Si-Si bond cleavage in Si(SiH3)F2-SiH3 (a cluster model of silicon) by OH⁻ in aqueous solution, 2 further explicit waters, etchant at 1 mol/L, associative path by ωB97M-V/SMD//B3LYP-D4 (remark: this method missed its lab check) => G_rel of the reactant complex (RC) at 25 °C, with the infinitely separated reactants set to zero 35.2 kJ mol⁻¹, G(first intermediate, adduct) − G(separated reactants) at 25 °C -69.4 kJ mol⁻¹, G(TS2) − G(separated reactants) for the Si–Si bond-breaking step at 25 °C -29.2 kJ mol⁻¹, G_rel of intermediate 2 after bond scission and attachment of a new group to the center (25 °C, reference: separated reactants) -38.8 kJ mol⁻¹, Gibbs free energy of TS3 (H transfer) relative to the separated reactants at 25 °C -37.4 kJ mol⁻¹, Gibbs free energy of the product complex relative to the separated reactants at 25 °C -183.8 kJ mol⁻¹
short-circuited RuO2(100)/Hf0.5Zr0.5O2(001)/RuO2(100) capacitor with a polar Pca2_1 film and O-terminated electrodes, 8 cation planes thick, ordered alloy, rutile RuO2 strained to fit the film, abrupt single-domain model, polarization counted from cubic fluorite, with 1/2 H added for each outermost cation at its top interface, polarized away from the top interface by LDA on r²SCAN+rVV10 geometries (remark: not checked against measurements; an energy is sensitive to spin; the reference film became distorted at an interface; includes any change in the interface's reconstruction) => uncorrected E_add(H) relative to the stoichiometric interface and H2 at 0 K -1.51 eV per H added
incoming H atom adsorbed on Ir(211) with 3.7 Si per nm² already on the surface, 1.09 nm² cell by RPBE//rev-vdW-DF2 (remark: the same calculation in rev-vdW-DF2 missed its lab check on clean surfaces) => E_form (ref. H2(g)) -0.58 eV, adsorption energy penalty vs. the clean surface (positive = weaker binding) 0.07 eV
the aqueous cleavage of the Mo-O bond of MoO2(OH)-OMoO2OH (a cluster model of MoO3) by acid hydrolysis with H3O⁺, 6 further explicit waters, etchant at 1 mol/L, hydrolysis by ωB97M-V/SMD//B3LYP-D4 (remark: this method missed its lab check; the metal has fewer neighbors than in many solids, so may react far more easily than its film; the metal may hold too few waters; ωB97M-V's barriers on metals are below measured ones; forms with a further bridge, which can be much lower, were left out) => gas-phase electronic contribution to ΔG‡ at 25 °C 37.8 kJ mol⁻¹, continuum solvation contribution to ΔG‡ at 25 °C 9.0 kJ mol⁻¹, zero-point component ΔE_ZPE of the Gibbs activation energy at 25 °C -7.1 kJ mol⁻¹, thermal correction to ΔH‡ at 25 °C (ZPE not included) -1.1 kJ mol⁻¹, −TΔ‡S (25 °C) -0.5 kJ mol⁻¹
a shorted capacitor of wurtzite Al0.67Sc0.33N (0001) on Mo(110) and under Al(111), 8 cation planes thick, ordered alloy with zigzag chains of the rarer cation, bcc Mo and fcc Al strained to fit the film, abrupt single-domain model, polarized toward the top interface by RPBE on r²SCAN+rVV10 geometries (remark: the same calculation in HSE06 missed its lab check) => n-type Schottky barrier with polarisation pointing away from the interface 0.88 eV, φBn at the interface where P points from the film into the electrode 0.95 eV, hole Schottky barrier height with polarization pointing away from the interface 2.08 eV, hole Schottky barrier height with polarization pointing toward the interface 2.01 eV
reaction Ru(CH3)(Cp)* → Ru(Cp)* + CH3* on Ru(0001) by harmonic transition-state theory on rev-vdW-DF2 (remark: this method missed its lab check on barriers; the barrier may be far too high, as the top wasn't joined to the reactant; no saddle, as the path falls straight to the products) => log10 of the reverse rate constant in s⁻¹ at 300 °C, per site at unit coverages 4.7
aluminum vacancy (V_Al) in the vicinity of the Al2O3/Al0.25Ga0.75N(0001) interface, 0.8 Å into the Al0.25Ga0.75N from interface 1, the Ga face, (0001), of Al0.25Ga0.75N against Al2O3, at a site bonded to 3 N + 1 O by HSE (remark: one site in one model) => total spin magnetization in charge state +2 1 μ_B, shortest N-N distance across the vacancy in charge state +2 1.18 Å, maximum Hirshfeld spin moment on a single atom (N), charge state +2 0.59 μ_B
low-density non-crystalline InGaZnO4 (mass density 5.53 g/cm³), Ga atom (bonded to 4 O; 3.78 Å from the defect) at interstitial H (charge +1; as a hydroxyl; nearest metals Ga at 2.3 Å, Zn at 2.4 Å, Zn at 2.5 Å, Zn at 2.5 Å and Ga at 2.9 Å) by r²SCAN (remark: such values missed their lab check; a learned potential made the glass) => ⁷¹Ga quadrupole coupling C_Q (eQV_zz/h) 24.0 MHz, quadrupolar asymmetry parameter ηQ 0.22
zinc blende Si0.5Ge0.5, vacant Si site adjacent to P at the Si position, an ordered alloy, net spin 1 μB at charge -2 and 0 μB at charge -3 by HISS (remark: the same atoms are lower as another defect; such values missed their lab check) => vertical absorption energy for exciting an electron from the defect at charge -3 to the conduction band 0.19 eV, photon energy of vertical emission on hole capture at charge -3, if radiative 1.16 eV
a-In-Zn-O (cation ratio In:Zn = 1:3), metal with a share of the trapped electrons at an O vacancy holding one H (charge -1; with two electrons trapped on metals) by r²SCAN (remark: such values missed their lab check, which had only other elements; a learned potential made the glass; most sites may ionize in a larger cell; some sites aren't minima in HSE06; some sites include a lasting rearrangement of the glass; most sites are probably less stable than at charge +1) => mean absolute nuclear quadrupole coupling constant C_Q of indium-115 across 21 sites where that atom is indium 242 MHz, unsigned quadrupolar coupling C_Q of the ¹¹⁵In nucleus, lowest value among 21 sites where the species is In 73 MHz, max abs(C_Q) for ¹¹⁵In over 21 sites where that atom is In 428 MHz, site-to-site variation in the absolute ¹¹⁵In quadrupole coupling constant C_Q (1σ, 21 indium sites) 82 MHz, mean absolute nuclear quadrupole coupling constant C_Q of indium-115 across the 3 sites with 3 bonded oxygen neighbours 399 MHz, mean absolute nuclear quadrupole coupling constant C_Q of indium-115 across the 11 sites with 4 bonded oxygen neighbours 213 MHz
adsorbate-free β-Si3N4(0001), N atom (bonded to H and 2 Si, and to Si of the surface) of intact adsorbed SiMe3(NHSiMe3), coverage 0.67 per nm² by HSE06 ΔSCF on r²SCAN+rVV10 geometries (remark: not checked against measurements; the surface is metastable, as it has a lower form; at best metastable, as a reacted form is lower) => core-level N 1s binding-energy shift relative to N bonded to H and 2 Si in gaseous SiMe3(NHSiMe3) 2.11 eV
wurtzite GaN (P63mc), Mn on Ga's site next to interstitial Be, charge +1, spin 5/2, about Cs symmetry, nucleus: N with 1 Be at 1.66 Å, 3 Ga at 1.98 to 2.06 Å and 1 Mn at 2.18 Å, 2.18 Å from the atom with the most spin, mean of 2 alike by r²SCAN on HSE06 geometries => CQ(¹⁴N) -1.11 MHz, site spin magnetisation (Voronoi-cell integration) 0.074 electrons
4H-SiC, Si-on-C antisite defect adjacent to F at the C position, 4H polytype, charge -1, on the C site with 4 Si at 1.89 Å, atom: C with 4 Si at 1.83 to 1.90 Å, 3.9 Å from the defect by HSE06 ΔSCF on r²SCAN geometries (remark: such values missed their lab check) => ΔEB(C 1s) relative to the same site in the perfect lattice -0.78 eV, C 1s XPS chemical shift vs. the mean of all carbon sites in the defect-free crystal -0.81 eV
bilayer of BiTeBr (Te-Bi-Br from the bottom) on BiTeBr (Br-Bi-Te from the bottom) in AcB CbA stacking, sites lettered from the bottom, anions in capitals by optB86b-vdW (remark: not checked against measurements; sensitive to the choice of valence shells) => vertical separation between the closest atomic planes of neighboring layers 3.242 Å
adsorbate-free Co(0001), band of the bend of NH bonded to C and two Co (the 3rd highest in wavenumber of 3 such; one mode per cell) at the reacting site after the step aniline → NHPh* + H* (aniline dissociates at a bond to H), 0.8 nm² cell by rev-vdW-DF2 (remark: not checked against measurements; the product may have lower forms) => out-of-plane IR intensity per cell 1.7 km/mol
amorphous indium gallium zinc oxide with an atomic ratio of In:Ga:Zn = 3:2:1, In atom (bonded to 5 O; 3.95 Å from the defect) at an O vacancy holding one H (charge -1; as H on metal; the missing O was bonded to 2 In, 1 Ga and 1 Zn; nearest metals Ga at 2.1 Å, In at 2.1 Å, Zn at 2.5 Å, In at 2.5 Å and In at 3.6 Å) by HSE06 on r²SCAN geometries (remark: such values missed their lab check, which had only other elements; a learned potential made the glass; metals trap two of the electrons, and in HSE06 such forms are almost never as stable as charge +1; includes a lasting rearrangement of the glass) => ¹¹⁵In C_Q 260 MHz
amorphous In-Ga-Zn oxide (In:Ga:Zn = 2:1:2), O atom (bonded to 3 In and 1 Ga; to 2 In and 1 Ga without the defect; 3.21 Å from the defect) at an O vacancy (charge 0; the missing O was bonded to 2 In, 1 Ga and 1 Zn; nearest metals Zn at 1.5 Å, Ga at 1.6 Å, In at 2.7 Å, In at 2.7 Å and Zn at 3.2 Å) by HSE06 on r²SCAN geometries (remark: such values missed their lab check; a learned potential made the glass) => ¹⁷O C_Q 3.32 MHz
ZnSe, Fe at the Zn position, in its lowest form at each charge by r²SCAN (remark: not checked against measurements) => relaxation volume at charge +1, Fermi level at the top of the valence band 3.4 Å³, Ω_rel for q = +1 with EF at the conduction-band minimum 13.9 Å³, strain derivative of the defect formation energy, dE_f/dε, for biaxial tension in the (001) plane, q = +1, EF at the VBM -11 meV/%, strain sensitivity of the charged-state formation energy at the VBM, q = +1, uniaxial tensile stress along [110], signed per unit tensile strain -6 meV/%
trisilylamine adsorbed on fluorinated rutile TiO2(110), with 5.2 terminal F and 5.2 bridging F per nm², coverage 0.87 per nm², reacted: split into Si3NH7F2 (with F2 from the surface, unbound) and H2 (unbound), 2 Si-H bonds opened and 1 H-H bond formed by r²SCAN+rVV10 (remark: not checked against measurements; electrons probably enter the slab's conduction band, so it's sensitive to the cell and method; depends on the slab's thickness; the surface is metastable, as it has a lower form; other products may be lower) => reactive chemisorption energy, gas-phase reference (negative = exothermic) -2.95 eV
the aqueous equilibrium [Ba(NO3)(H2O)8]⁺ ⇌ [Ba(NO3)(OH)(H2O)7] + H⁺, ligand, in any protonation state: nitrate by PBE0-D3(BJ)/SMD//B3LYP-D4 with no outer waters and a literature proton hydration energy (remark: the same calculation in ωB97M-V/SMD missed its lab check; the method's mean absolute error on like measurements is 4.1 log units) => −log₁₀ Ka (T = 25 °C) 18.3
adsorbate-free Cu(111), C atom (in C2H5; bonded to 2 H and C, and to 3 Cu of the surface) of the adsorbed product of the step ZnEt* → Zn* + Et* (earlier: ZnEt2 dissociates at its bond to Et), coverage 1.14 per nm² by RPBE ΔSCF on r²SCAN+rVV10 geometries (remark: its lab check passed, but had no case like this; the product may have lower forms) => C 1s binding energy (referenced to the Fermi level, calibrated to one measured line) 283.78 eV
monoclinic ZrO2 (P21/c, No. 14), Ge at the Zr position adjacent to C at the O position, charge +4, at a 3-fold site of O, C1 symmetry, atom: the defect's C, with 2 O, 1 Ge and 1 Zr as neighbours by r²SCAN => largest wavenumber from the one-atom partial Hessian (rest of the lattice frozen) 1275 cm^-1, Einstein wavenumber along the intermediate principal axis (all other atoms fixed) 1179 cm^-1, lowest vibrational wavenumber from the single-atom partial Hessian (all other atoms frozen) 534 cm^-1
m-HfO2(010) with TiN(001) top and bottom electrodes and 7.5 additional O atoms per nm², N atom (bonded to 1 C at 1.42 Å and 4 Ti at 2.16 to 2.22 Å; bonded to the added C; in the electrode's outer plane) at C on O's site (1.0 Å outside the electrode's outer plane) in a stack by PBEsol ΔSCF on r²SCAN geometries (remark: atoms' shifts narrowly missed their lab check; one small model of the interface; includes a wider rearrangement of the stack; atoms move off their sites) => N 1s BE (vs. EF, calibrated to one measured line) 397.89 eV, shift in the nitrogen 1s binding energy from its average in the interior of the electrode in the structure without the defect 0.60 eV, N 1s core-level shift in the initial-state approximation, relative to the average for atoms inside the electrode in the absence of the defect 0.41 eV, final-state contribution to the N 1s core-level shift relative to the mean line inside the electrode without the defect 0.19 eV
aqueous-phase Si–N bond scission by H3PO4 + H3O⁺ in the SiCN model cluster Si(CH3)(NH2)2-NHSiH3, 3 further explicit waters, etchant at 1 mol/L, its parts already together, associative path by PBE0-D3(BJ)/SMD//B3LYP-D4 (remark: this method missed its lab check) => G_rel of the reactant complex (RC) at 25 °C, with the infinitely separated reactants set to zero -50.0 kJ mol⁻¹, Gibbs free energy change at 25 °C from the separated reactants to transition state 1 (Si-O bond-forming step) -26.5 kJ mol⁻¹, G(first intermediate, adduct) − G(separated reactants) at 25 °C -94.7 kJ mol⁻¹, ΔG(separated reactants → TS2) at 25 °C (H transfer) -60.4 kJ mol⁻¹, Gibbs energy ΔG of the 2nd intermediate (addition complex) relative to the infinitely separated reactants at 25 °C -70.6 kJ mol⁻¹, G(TS3, Si-N breaking) − ΣG(isolated reactants) at 25 °C -51.5 kJ mol⁻¹